DFT results

clean W(110) surface with adsorbed methanol, molecular adsorption, coverage 0.88 nm⁻²; RPBE; min. d(O–W), adsorbate O to surface W 2.33 angstrom